According to r2SCAN meta-GGA, LiMg$_2$Zn$_3$Be$_3$ScSe$_{10}$ [No. 6] has a formation energy of -1.13 eV per atom.
According to r2SCAN meta-GGA, La3Si2 [P4/mbm] has a formation energy of -0.70 eV per atom.
At the DFT (PBEsol) level, ScW$_3$B$_4$ [No. 38] shows a formation energy of -0.54 eV per atom.
At the r2SCAN meta-GGA level, Y$_3$Ga$_5$GeO$_{14}$ [No. 150] (spin-restricted) shows a formation energy of -2.62 eV per atom.
According to HSE06 hybrid DFT, Cu$_2$TiO$_3$ [No. 194] has a formation energy of -1.77 eV per atom.
According to r2SCANh, zinc-blende AlAs [F-43m] has a formation energy of -0.66 eV per atom. As measured, it has a formation enthalpy of -27.8 kcal/mol (298 K).
According to HSE06 hybrid DFT, K$_{12}$SiTe$_3$F$_{10}$ [No. 65] has a formation energy of -2.40 eV per atom.
According to r2SCAN meta-GGA, Zr$_5$N$_6$ [No. 12] has a formation energy of -1.85 eV per atom.